Simulation summary

Formula & Symmetry & Theory & Result \\
\hline
Cm(SO$_{4}$)(OH) & P2$_{1}$/c & DFT (r2SCAN) & formation energy -2.2 eV per atom \\
NaNbCl$_{6}$ (sodium hexachloroniobate(V)) & P2$_{1}$/c & r²SCAN+rVV10 & effective mass of electrons 7.90 mₑ \\